DFT results

In experiments on SnO2 (P42/mnm), the ionisation energy is 7.9 eV. We ran LDA on a (001) slab of rutile SnO2 (space group P42/mnm, No. 136) (film 6.4 angstroms in thickness) and found that its ionization potential (IP) is 7.09 eV. When an ultrathin sheet of Hf2Zr2Se3S5 is calculated with TPSS, the ionization potential (IP) is 6.08 eV. When In2GaAlO6 (space group P-6m2, No. 187) is calculated with PBEsol, the cell parameter a is 3.292 Å and the unit-cell parameter c is 11.97 Å. When the (100) surface of TiCrSi2 (space group Imm2) (4.4 Å film) is calculated with PBEsol (remark: doubtful), the work function Φ is 3.81 eV. When a (11-20) slab of GaBN2 (space group P3m1, No. 156) (film 4.3 angstroms in thickness) is calculated with HSE06@PBE, the computed E_g is 2.77 eV. We ran HSE03 on the (11-20) surface of Al3PAs2 (space group P3m1) (5.9 Å film) and found that its computed E_g is 0.74 eV. When SiGeN2O (space group Cc) is calculated with LDA (remark: doubtful: it includes the strain energy of another functional's geometry), the mixing energy relative to Ge2N2O and Si2N2O in the Cmc21 structure is 0.305 meV per atom. When a (110) slab of VNbN2 (space group Cmc21, No. 36) (film 3.9 angstroms in thickness) is calculated with PET-OMat-S (machine-learned potential), the surface energy γ is 2.50 J m⁻². When AlB3N4 (space group Pm, No. 6) is calculated with PBEsol, the V/N is 7.5 Å³/atom. We ran PBE on Pt4SiGe3 (space group Pm) and found that its electronic density of states near the Fermi level (within about 0.4 eV) is 0.260 states/eV per atom. When a neutral Mg antisite on the Ga site in MgGa3 (space group P63/mmc, No. 194) (24-atom simulation cell, Mg-rich chemical potentials) is calculated with PBEsol (remark: doubtful), the defect formation enthalpy ΔH_f is -0.26 eV. We ran PBEsol on HfTa4Nb2C7 (space group R3m) and found that its cell parameter a is 3.158 Å and its unit-cell parameter c is 54.12 Å.